Simulation summary

optB88-vdW//rev-vdW-DF2 run on *CHNH → *CNH + *H over Mo(110) (remark: the same calculation in rev-vdW-DF2 missed its lab check) finished: E_a from the adsorbed reactant = 1.16 eV
RPBE//rev-vdW-DF2 run on the reaction SiHOC(CH3)(CHC(CH3)(O))* → acac* + SiH* on Ru(0001), acac: acetylacetonate finished: E_a from the adsorbed reactant = 0.38 eV